Crystal, Symmetry, System, Theory, Remark, Result
MnPb, "P2₁3, cubic", -, DFT (PBEsol), -, net moment 1.54 μB/atom
In₃GaAlSb₅, "R3m, rhombohedral", [0001]–[11̄00] shear strain: +1.5%, SCAN, -, calculated band gap 0.00 eV
tetragonal H₄NBr, -, -0.75% [100] uniaxial strain, B3LYP, -, calculated smallest direct gap 5.934 eV
monoclinic scandium oxyfluoride, "P2₁/c, monoclinic", -, DFT (r2SCAN), without LO-TO splitting, top optical phonon 677 cm-1
Zr₄RhCu, "Cmmm, orthorhombic", at the lattice parameters of Ti₄RhCu, hybrid DFT (HSE06), without LO-TO splitting, top optical phonon 323 cm-1
AlB₇N₈, "P3m1, trigonal", +1% equibiaxial strain in (0001), RS-DDH, -, calculated band gap 5.20 eV
Cu₂ZnCl₄, "P4̄2m, tetragonal", -, DFT (LDA), -, elastic constant C13 33.26 GPa; elastic constant C33 48.99 GPa; elastic constant C44 21.40 GPa; Poisson's ratio (Hill average) 0.340; longitudinal speed of sound in a polycrystal 3.688 km/s; transverse speed of sound in a polycrystal 1.815 km/s
PrScPt2Zn, F222, -, DFT (PBEsol), -, lattice constant a 5.659 Å; lattice constant b 5.662 Å; lattice constant c 12.33 Å; density 10.79 g/cm³; mean distance to the nearest neighbour 2.751 Å; mean distance from Pr to its 8 nearest neighbours 3.129 Å
PbHg₂ZnTe₃S, "Pmm2, orthorhombic", -, SCAN, doubtful: it includes the strain energy of another functional's geometry, energy of mixing from PbHg2ZnTe4 and PbHg2ZnS4 in the Pmm2 structure 14.02 meV/atom
Mo₂Ga, "I4/mmm, tetragonal", -, DFT (r2SCAN), -, resistivity from phonons at 300 K (in the basal plane) 66.06 μΩ cm; resistivity from phonons at 300 K (along c) 47.82 μΩ cm; electron-phonon coupling constant λ 1.579; electrons' mean free path at 300 K 2.215 nm
La₂Ni₄ZnGe₃, "P4̄m2, tetragonal", -, MACE-MPA-0 (machine-learned potential), -, elastic constant C44 44.91 GPa; Poisson's ratio (Hill average) 0.322; longitudinal speed of sound in a polycrystal 4.302 km/s; transverse speed of sound in a polycrystal 2.204 km/s; elastic Debye temperature 283.9 K
GeC (germanium carbide), "P4₂/mnm, tetragonal", at the lattice parameters of SiC, GAM, -, calculated band gap 2.52 eV